Computed values

Calculations on the (001) surface of La5RuTe4 (I4/m) (12.8 Å film) with r2SCAN+SOC yield a calculated band gap of 0.00 eV.
With HSE06+D3(BJ), we obtain for a neutral Pt vacancy (site 2 of 3) in ZrSnPt3Se10 (P3m1) (45-atom cell) a density of states within about 0.4 eV of the Fermi level of 0.227 states/eV per atom.
Calculations on a ScZrRuFe(110) slab (F$\bar{4}$3m, cubic) (4.5 Å slab) with PBEsol+SOC yield a surface energy of 2.02 J/m2.
With PBEsol+DMFT, we obtain for a two-dimensional crystal of Pt$_{3}$NiO$_{8}$ (R$\bar{3}$m, rhombohedral) (2-layer-thick film) a largest lasting moment of a d shell in the paramagnet of 0.163 μB and a largest instantaneous moment of a d shell of 1.230 μB.
With PBEsol, we obtain for CoRh$_{3}$As$_{4}$P$_{4}$ (P1, triclinic) (remark: doubtful) a mean electron effective mass of 0.36 m_e.
Calculations on I substituting for Cl in CdBiS2Cl (C2/m) (1 in 6) with HSE06 yield a calculated widest gap near the Fermi level of 2.618 eV and a calculated gap between filled and empty levels of 2.618 eV.
Calculations on Cs$_{2}$MnCl$_{4}$ (dicesium manganese tetrachloride) (C2/m, monoclinic) with r²SCAN yield a calculated widest gap near the Fermi level of 3.546 eV and a calculated gap between filled and empty levels of 3.546 eV.
Calculations on Fe$_{3}$Pt$_{2}$Ni$_{5}$ (P4/mmm, tetragonal) with PBEsol (remark: without LO-TO splitting) yield a highest zone-center phonon frequency of 288 cm-1.
With LDA, we obtain for a C54 titanium digermanide(001) slab (Fddd, orthorhombic) (6.5 Å slab) a density of states within about 0.2 eV of the Fermi level of 1.060 states/eV per atom.
Calculations on a BaIn(010) slab (Cmcm, orthorhombic) (6.2 Å slab) with r²SCAN (remark: doubtful) yield a density of states within about 0.2 eV of the Fermi level of 0.427 states/eV per atom.
Calculations on a Cr$_{3}$NAs(100) slab (I4/mcm, tetragonal) (5.3 Å slab) with PBEsol (remark: doubtful: the cells may be in different spin or electronic states, so their differences needn't come from the stated change) yield a net magnetic moment of 0.73 μB/atom.
With r²SCAN, we obtain for a neutral Ne interstitial in AuAg2In (P4/mmm) (32-atom cell) a largest shift of a host atom of 1.020 Å.